Calculated properties

YMnFeSi2 [I-4m2, no. 119] | DFT (r2SCAN) | volume: 16 A^3/atom
Tl2CuBeF6 [C2/c, no. 15] | DFT (r2SCAN) | volume: 16 A^3/atom
FeSb2O4 [P42/mbc] | r2SCAN+rVV10 | density: 5.61 g/cm^3 | ΔE vs. competing phases: 66 meV per atom | E_coh per atom: 4.55 eV per atom [experiment: density 5.53 g/cm³ (schafarzikite, single crystal)]
LuIr2(100) [Fd-3m, no. 227] | DFT (r2SCAN) | vacuum work function: 4.0 eV
MnFe2Co [Fm-3m, no. 225] | DFT (r2SCAN) | largest local moment: 3.31 μB | volume magnetization μ0M: 2.61 T | abs(P(EF)): 68 % | energy gain of the FM state over the most stable alternative spin configuration: 104 meV per magnetic atom
monoclinic LuOF | r2SCAN+D4 | magnetic moment per atom: 0.0 μ_B/atom
RbRh2Sb2 [I4/mmm] | DFT (r2SCAN) | E_f: -0.6 eV per atom
RaCdSnTe4 [I-4, no. 82] | DFT (r2SCAN) | density: 5.58 g/cm^3 | ΔE vs. competing phases: 22 meV per atom | E_coh per atom: 2.95 eV per atom
LaScSe3 [Cmcm] | r2SCANh | calculated minimum direct band gap: 1.57 eV | density: 5.53 g/cm^3
PuFeH8 [Fm-3m] | DFT (r2SCAN) | E_f: -0.1 eV per atom
Mg2VB6 [R-3m] | DFT (PBE) | E_f: -0.3 eV per atom
CrTiV3N5 [Amm2, no. 38] | DFT (PBE) | magnetic moment per atom: 0.0 μ_B/atom
K3NaFeCl6 [C2/m, no. 12] | r2SCAN+U+rVV10 | E_f: -1.8 eV per atom
CuC2NH2I [P-1, no. 2] | r2SCAN+rVV10 | density: 3.71 g/cm^3 | ΔE vs. competing phases: 192 meV per atom | E_coh per atom: 4.41 eV per atom
BaCu2As4 [I4/mmm] | r2SCAN+rVV10 | magnetic moment per atom: 0.0 μ_B/atom
CuBS2 [P-4m2] | DFT (r2SCAN) | volume: 14 A^3/atom